{"compound": "P42/nmc-phase Hf0.5Zr0.5O2 whose cation sites are 6.25% Sc and whose O sites are 1.56% vacant, the vacancies compensating the dopant", "system": "εxx = εyy = -2% referred to the polar phase's (111) plane, this phase's own lowest-energy orientation, one SQS realization, Hf15Zr15Sc2O63", "method": "r2SCAN+rVV10", "remark": "the tetragonal cell is distorted, and is tetragonal only on average", "mean net Bader charge of Sc [e]": 2.12, "mean net Bader charge of Hf [e]": 2.73, "mean net Bader charge of Zr [e]": 2.69, "mean net Bader charge of O [e]": -1.36}
{"compound": "vacancy-compensated Sc-doped HfO2 in the antipolar Pbca structure, 6.25% Sc on cation sites, 1.56% V_O on O sites", "system": "εxx = εyy = -3% referred to the polar phase's (001) plane, this phase's own lowest-energy orientation, one SQS realization, Hf30Sc2O63", "method": "r2SCAN+rVV10", "mean net Bader charge of Sc [e]": 2.11, "mean net Bader charge of Hf [e]": 2.72, "mean net Bader charge of O [e]": -1.36}